DFT results

## TlHg2InCl4 in P1, triclinic
r2SCAN+rVV10 results
shortest In–Cl distance: 2.36 Å
nearest-neighbour spacing d(Hg–Hg): 3.15 Å
shortest Tl–Cl distance: 3.19 Å

## CoIn in P6/mmm, hexagonal
r²SCAN results
single-crystal elastic constant C11: 183 GPa
single-crystal elastic constant C12: 104 GPa
single-crystal elastic constant C13: 36.4 GPa
single-crystal elastic constant C33: 197 GPa
single-crystal elastic constant C44: 39.5 GPa

## Pd5Au6In in Cmmm, orthorhombic
r²SCAN results
In 5p electron count per atom (filled states): 2.2
centroid of the occupied In 5p PDOS (E_F = 0): -4.32 eV

## SrCaCdBiAs in Cmc2_1, orthorhombic
r2SCAN+rVV10 results
As 4s electron count per atom (filled states): 1.8
occupied As 4s band center relative to the valence band maximum: -10.72 eV
As 4p electron count per atom (filled states): 4.8
occupied As 4p band center relative to the valence band maximum: -2.42 eV